| compound | symmetry | functional | result |
|---|---|---|---|
| LaBiO4 | C2/c, no. 15 | HSE06 hybrid DFT | formation energy per atom -2.0 eV per atom |
| BaY2O4 | Pnma | G₀W₀@r2SCAN | one-shot GW band gap 5.49 eV |